| crystal | space group | case | functional | remark | result |
|---|---|---|---|---|---|
| α-cristobalite SiO2(101) surface with 4.9 single silanols/nm² | - | etch step (*O)2GeF2 + H2O(g) → (*O)GeF2(OH) + *OH (H2O breaking the Ge-O back bond; once the site has reacted with 1 HF; Ge in place of the reacting Si atom), cell area 1.63 nm² | r2SCAN+rVV10 | this method missed its lab check on barriers | energy barrier from the adsorbed reactants to the transition state 0.66 eV; transition state energy E_TS referenced to the free reactants 0.00 eV; reverse activation energy 0.18 eV; overall activation barrier ΔE‡ (largest uphill difference between any state and a subsequent one) 0.66 eV |
| non-crystalline In–Ga–Zn oxide with [In]:[Ga]:[Zn] = 1:1:2 | - | O atom (bonded to 3 In and 1 Zn at 1.96 to 2.52 Å), defect-free quenched configuration #5 | LAK on r2SCAN geometries | such values missed their lab check; a learned potential made the glass | C_Q (e²qQ/h) of ¹⁷O -1.84 MHz |
| tetragonal lead titanate | - | Zr_Ti, chemical potentials referenced to the elemental phases | rev-vdW-DF2 with HSE06 band edges | not checked against measurements | energy of defect formation with the Fermi level at the gap centre -0.52 eV; lowest-formation-energy charge state at midgap 0.00 e |
| Si0.5Ge0.5(100) (2×1) reconstruction with one F on each atom of the dimers | - | etch step F2(g) → F (on a further Ge) + F (on a further Si), with the surface's Si-Ge and Ge-F parted (the first reaction of F2 near the Si-Si back bond of (*Si)SiF3; once the site has reacted with 2 F2), starting geometry around one Si atom: Si-Si bonds of 2.34, 2.36 and 2.38 Å, Si-Ge bond of 2.40 Å, in a cell of 1.22 nm² | r2SCAN+rVV10 | one random arrangement of the alloy | ZPE correction to E_ads before reaction 0.03 eV; zero-point vibrational energy correction to the reaction energy, separated reactants to product 0.05 eV |
| the gas-phase reaction NiCl2 → NiCl + Cl | - | - | rev-vdW-DF2//PBE0-D3(BJ) | - | ΔH_298K of reaction 378.8 kJ mol⁻¹ |
| bare (0001) surface of α-Al2O3 | - | surface O atom (bonded to 2 Al, and to Si of the adsorbate; 0.4 Å above the adsorbate-free surface's top heavy atom) beside intact adsorbed SiHCl3, coverage = 0.73/nm2 | r2SCAN+rVV10 | at best metastable, as a reacted form is lower; a bond of the surface opens | length of the shortest oxygen–aluminum bond 1.84 Å; O-Al bond length (max) 2.05 Å; substrate–adsorbate bond distance d(O–Si) 1.67 Å |
| hexagonal gallium nitride | - | Si_N, N↑ − N↓ equivalent to 1 μB at q = +2 and 2 μB at q = +1, higher-lying local minimum at q = +2 | DD-r2SCAN | one charge is never the lowest (negative U); the same atoms are lower as another defect; the carrier changes its orbital on the way; from an extrapolated curve; such barriers missed their lab check, and real ones can be far lower | classical thermal barrier for hole capture from the 1D configuration-coordinate model, starting charge state +1 0.01 eV |
| amorphous indium-zinc oxide (1:2 In:Zn) | - | O atom (neighbours Zn at 1.90 Å (which has 4 O), Zn at 2.06 Å (4 O), In at 2.23 Å (6 O), Zn at 2.26 Å (4 O); H at 2.28 Å; 2.28 Å from the defect) with the most spin in its sphere at interstitial H (charge 0; as H on metal; nearest metals Zn at 1.7 Å, Zn at 1.8 Å, In at 2.8 Å, Zn at 2.9 Å and Zn at 3.3 Å) | r2SCAN meta-GGA | a learned potential made the glass; the structure isn't a minimum in HSE06; this form is never the stable one in HSE06 | local s spin magnetization inside the PAW sphere 0.007 electrons; p-orbital spin population in the atom's PAW sphere 0.220 electrons |
| gas-phase dissociative ionization e⁻ + GeCl3(NHtBu) → GeCl2(NHtBu) + Cl⁺ + 2 e⁻ | - | - | r2SCAN-D4//ωB97X-D3(BJ) | not checked against measurements | 0 K thermochemical limit for the reaction 16.73 eV |
| low-density amorphous structure of InGaZnO4 at 5.53 grams per cubic centimetre | - | Ga atom (bonded to 4 O; 3.45 Å from the defect) at an O vacancy holding two H (charge 0; as two H on metals; the missing O was bonded to 2 In and 1 Zn; nearest metals In at 2.0 Å, Zn at 2.1 Å, In at 2.1 Å, Zn at 3.6 Å and Zn at 3.6 Å) | HSE06 on r2SCAN geometries | such values missed their lab check; a learned potential made the glass | quadrupole interaction constant C_Q of the ⁷¹Ga nucleus 18.0 MHz |
| unimolecular decomposition of SiClBr3(g) to SiBr3(g) and Cl(g) | - | - | B2GP-PLYP-D3(BJ)//ωB97X-D3(BJ) | not checked against measurements | BDE at 0 K 4.42 eV |
| reaction SOBr(g) + e⁻ → SBr⁻(g) + O(g) | - | - | PBE0-D3(BJ)//ωB97X-D3(BJ) | not checked against measurements | 0 K thermochemical limit for the reaction 2.29 eV |
| clean Ru(0001) surface | - | inhibitor layer of methoxytrimethylsilane (bound by SiMe3(OMe) → SiC4H11O* + ½ H2), surface cell area 1.57 nm² | optB88-vdW//r2SCAN+rVV10 | r2SCAN+rVV10 missed its lab check on layers' densities and losses; a molecule has in effect broken | saturated surface coverage, with filling stopped when sites run out or the energy gain per further molecule is more than 0.9 eV below that of the first 2.5 molecules per nm² |
| electron-attachment-induced dissociation of gaseous VCl into V⁻ and a neutral chlorine atom | - | - | CCSD(T)//ωB97X-D3(BJ) | not checked against measurements | 0 K thermochemical limit for the reaction 3.77 eV |
| Si-terminated fluorite NiSi2(111) with a flat, clean surface | - | termination whose next layer down is (Si) at a depth of 1.55 Å, minimal surface unit cell | r2SCAN + Boltzmann transport | this method missed its lab check on pure metals | diffuse scattering fraction 1 - p (0 for specular scattering) 0.512; (ρ_film − ρ_0)·t/2 for a thick film with two identical surfaces 15.53 μΩ cm nm; diffuse fraction (1 − p) for the unrelaxed atomic positions, 0 for mirror-like reflection 0.512; Δρ·d per surface, thick-film limit, p = 0 30.32 μΩ cm nm |
| monoclinic hafnium oxide | - | P_O, charge -1, on the O site with 3 Hf at 2.04 to 2.14 Å, atom: Hf with 6 O at 2.05 to 2.35 Å and 1 P at 2.38 Å, 2.4 Å from the defect | r2SCAN meta-GGA | - | Hf Bader charge q (ground state) 2.44 e; Bader charge difference Δq of Hf (defective minus pristine crystal) -0.21 e |
| the gas-phase ligand exchange SnCl4 + AlI3 → SnCl3I + AlClI2 | - | - | r2SCAN-D4//ωB97X-D3(BJ) | not checked against measurements | 298 K reaction enthalpy -33.6 kJ mol⁻¹ |
| the fcc Rh(111) / 2 atomic planes of bcc Mo(110) / fcc Rh(111) junction | - | listed from the bottom up, matched at 6:5:6 surface cells, strained by up to 3%, each crystal's close-packed rows turned from the last one's by 19° then 19°, the two leads twinned | r2SCAN meta-GGA | an idealized interface | vertical distance between the facing atomic planes of Mo and the Rh above it 2.25 Å; minimum Mo–Rh distance between the Mo and the top Rh 2.41 Å |
| non-crystalline In–Ga–Zn oxide with [In]:[Ga]:[Zn] = 2:1:1 | - | 18 Ga atoms, defect-free quenched configuration #7 | r2SCAN meta-GGA | not checked against measurements; a learned potential made the glass | initial-state ΔBE(Ga 1s), avg. of the 15 atoms bonded to 4 O vs. avg. of all Ga 0.03 eV; initial-state ΔBE(Ga 1s), avg. of the 3 atoms bonded to 5 O vs. avg. of all Ga -0.14 eV |
| wurtzite ZnO with Sr on 16.7% of the cation sites | - | stress-free, one quasi-random Zn40Sr8O48 cell | GGA-PBEsol | not checked against measurements | piezoelectrically stiffened longitudinal sound velocity along the c axis 5.66 km s⁻¹ |
| In(OH)2(H2O)-AsH2 + H2O2 reaction in water (In–As bond oxidation, cluster model of InAs) | - | 3 more waters included explicitly, 1 mol dm⁻³ etchant, oxidation proceeds stepwise | LC-ωPBE-D3(BJ)/SMD//B3LYP-D4 | this method missed its lab check; includes the metal's uptake of water; the metal may hold too few waters | Gibbs free energy of the product complex relative to the separated reactants at 25 °C -282.0 kJ mol⁻¹ |
| As in place of one Ni atom in the top plane of the ferromagnetic Ni(111) surface | - | - | rev-vdW-DF2 | - | height of the arsenic atom over the uppermost atoms of the pristine surface 0.12 Å; distance of As from the ideal lattice position 0.12 Å; As–Ni NN distance 2.49 Å; Bader effective charge of As -0.14 e; change in the slab's magnetic moment -2.1 μB; maximum atomic displacement d_max in the host 0.02 Å |
| [YF4(H2O)3]⁻(aq) | - | distorted capped trigonal prismatic, singlet | B3LYP-D4/C-PCM with no outer waters | - | bond length r(O-H) at the H bearing the most positive charge 0.970 Å; ZPVE 201.7 kJ mol⁻¹; coordination number of yttrium 7 |
| amorphous Si3N4 with 4.3 NH2 and 4.3 NH per 100 Å² of surface | - | reaction N-H* + HfCp(NMe2)3 → N-Hf(C5H5)(NMe2)2* + HNMe2 (HfCp(NMe2)3 = (cyclopentadienyl)tris(dimethylamido)hafnium) at a full inhibitor layer of 1,2,4-triazole (bound by triazole + NH2* → C2H2N3* + NH3; 3.4 per nm²), less one molecule per cell,, surface cell area 1.16 nm² | ωB97M-V//r2SCAN+rVV10 | not checked against measurements; its edge-sharing tetrahedra may be unusually reactive; one patch of a glass that a learned potential made; the slab has a lower form | reaction energy before product desorption, relative to the separated reactants -0.15 eV; ΔE_r for non-interacting reactants going to non-interacting products -0.19 eV |
| gaseous SiF3Br | - | name: bromotrifluorosilane | r2SCAN-D4//ωB97X-D3(BJ) | - | adiabatic ionization energy 11.50 eV |
| wurtzite AlN alloyed with In at 33.3% of the cation sites | - | (0001) layer under equibiaxial strain of +2%, one Al32In16N48 special quasi-random cell, domain-wall-free polarity inversion through the h-BN-like layered structure | r2SCAN meta-GGA | the same calculation in r2SCAN+rVV10 missed its lab check; real films switch at far lower fields | intrinsic switching field from the maximum slope of the energy path, forward 32.3 MV/cm; intrinsic coercive field from max. dE/dP along the path, backward switching 32.8 MV/cm |
| gaseous TaMeCl3 | - | name: trichloro(methyl)tantalum | binary-encounter-Bethe (BEB) theory on Hartree-Fock orbitals with an ωB97M-V threshold | not checked against measurements; Hartree-Fock's electronic state may differ from DFT's | total electron impact ionisation cross-section at 50 eV 15.3 Å²; total electron impact ionisation cross-section at 70 eV 16.1 Å²; total electron impact ionisation cross-section at 100 eV 15.5 Å²; total electron impact ionisation cross-section at 200 eV 12.2 Å²; total electron impact ionisation cross-section at 500 eV 7.05 Å²; total electron impact ionisation cross-section at 1000 eV 4.25 Å² |
| hydrogen transfer from adsorbed SiHN(C(CH3)(NCH3))(CH3) to the Cu(111) surface leaving adsorbed SiN(C(CH3)(NCH3))(CH3) | - | - | harmonic transition-state theory on RPBE//rev-vdW-DF2 | - | log10 of the rate constant of the forward reaction in s⁻¹ at 200 °C 11.4; log10 of the rate constant of the forward reaction in s⁻¹ at 300 °C 11.7; log10 of the rate constant of the forward reaction in s⁻¹ at 400 °C 11.9; log10(k_rev/s⁻¹) at 300 °C, per site at unit coverages 9.7 |
| S-site Pd in free-standing 1T-SnS2 single layer | - | - | dielectric-dependent range-separated hybrid r2SCAN | a further charge may be stable | q at E_F = E_VBM + E_g/2 0.00 e; stable charge state, max. 2 e; lowest stable charge state -1 e |
| hexagonal Ag5Sr | P6/mmm, no. 191 | - | LAK | not checked against measurements | ballistic conductance per unit area across the (0001) plane 0.787 ×10¹⁵ S/m²; ballistic conductance per unit area across the (10-10) plane 0.547 ×10¹⁵ S/m²; ballistic conductance per unit area across the (11-20) plane 0.561 ×10¹⁵ S/m²; ballistic conductance per unit area across the (10-11) plane 0.724 ×10¹⁵ S/m²; orientation-averaged ballistic conductance per unit area 0.654 ×10¹⁵ S/m² |
| gas-phase reaction MnCl2 → MnCl + Cl | - | - | a collision-limit estimate on ωB97M-V//PBE0-D3(BJ) | not checked against measurements | upper bound on log10(k∞/s⁻¹) at 200 °C -32.7; upper bound on log10(k∞/s⁻¹) at 300 °C -24.1; upper bound on log10(k∞/s⁻¹) at 400 °C -18.0 |
| Pca2₁ HfO2 with Zr on 75% of cation sites, the dopants filling neighbouring cation planes one after another along a | - | stress-free conditions, Zr24Hf8O64 computational cell, concerted polarization reversal of the whole cell via the tetragonal state | r2SCAN meta-GGA | not checked against measurements | transition-state energy for polarization switching, relative to the initial polar state 50.1 meV per formula unit; energy of the switched state referenced to the as-built state, dopants staying on the same sites 0.0 meV per formula unit; c-axis spontaneous polarization, half the polarization change on switching 52.0 μC/cm² |